Computed values

We ran DFT (LDA) on rhombohedral Sn₂SiC (space group R3m) (under 6 GPa) and found that its DOS within ~0.2 eV of E_F is 0.353 states/eV per atom and its mean Fermi velocity ⟨v_F⟩ is 8.289 10⁵ m/s.

When BaSrZrHfO6 (space group Pmmm) (at 5 GPa) is calculated with DFT-PBEsol, the a is 4.103 Å, the b-axis lattice constant is 5.806 Å, the c is 5.809 Å, the crystallographic density D_x is 7.087 g/cm3, the average nearest-neighbor distance ⟨d_NN⟩ is 2.216 Å and the minimum distance from Sr to its nearest neighbors is 2.883 Å.